We ran LDA on Ta3Mn in Cmmm (constrained to the W3Mn lattice) and found that its density of states within about 0.2 eV of the Fermi level is 0.892 states/eV per atom and its mean Fermi velocity is 4.221 10⁵ m/s.

We ran PBEsol on In2Al2N3Sb in Pm and found that its density of states within about 0.2 eV of the Fermi level is 0.186 states/eV per atom.

Measurements on unstrained DyIrSi3 (I4mm) find an ordered moment of 8.7 μB (for Dy, average moment, incommensurate modulated structure, 161Dy Mossbauer). We ran r2SCAN on DyIrSi3 in I4mm (uniaxial strain ∥ [100]: -2%) (remark: doubtful: the cells may be in different spin or electronic states, so their differences needn't come from the stated change) and found that its density of states within about 0.2 eV of the Fermi level is 0.772 states/eV per atom, its spin polarisation near the Fermi level is -69.53 %, its largest spin moment on one atom is 4.570 μB, its energy relative to the unstrained cell is -2.971 meV/atom and its uniaxial stress, positive in tension is -3.616 GPa.

We ran LDA on BaRh2O6 in P-31m and found that its density of states within about 0.2 eV of the Fermi level is 0.678 states/eV per atom.

We ran TM on BaPdCuGa in R3m (+1.5% equibiaxial strain in (0001)) and found that its density of states within about 0.2 eV of the Fermi level is 0.631 states/eV per atom, its mean Fermi velocity is 4.846 10⁵ m/s, its energy relative to the unstrained cell is 3.949 meV/atom and its mean in-plane stress, positive in tension is 2.288 GPa.

We ran AM05 on Al5P3BiSb in R3m (under +3.6% shear between [1-100] and [0001]) and found that its density of states within about 0.2 eV of the Fermi level is 0.076 states/eV per atom.

We ran r2SCAN+SOC on BaPdLi2 in R-3m and found that its density of states within about 0.2 eV of the Fermi level is 0.585 states/eV per atom and its mean Fermi velocity is 3.491 10⁵ m/s.

When unstrained TiN (Fm-3m) is measured, the plasma energy is 7 eV. We ran LDA on titanium nitride (TiN) (under biaxial strain of +2.4% in the (111) plane, other dimensions fixed) and found that its density of states within about 0.2 eV of the Fermi level is 0.426 states/eV per atom, its mean Fermi velocity is 6.902 10⁵ m/s, its Drude plasma energy (mean over directions) is 7.641 eV, its Drude plasma energy (in the basal plane) is 7.572 eV, its Drude plasma energy (along c) is 7.776 eV and its resistivity times mean free path, ρλ (mean over directions) is 6.068 10⁻¹⁶ Ω m².